Simulation summary

ωB97M-V//r²SCAN+rVV10 with a CCSD(T) cluster correction gives the etch step (*O)3SiF + HF(g) + H2O(g) → (*O)2SiF2 + *OH + H2O(g) (HF breaking the Si-O back bond, with H2O as the proton's relay) on α-cristobalite SiO2(101) with 4.9 single silanols per nm² (1.63 nm² cell) (remark: r2SCAN+rVV10 missed its lab check on barriers; a lower path may exist) an Ea from the adsorbed state of 1.48 eV, a transition state energy with respect to the separated reactants of 0.32 eV and a reverse reaction barrier with the products still adsorbed of 0.63 eV.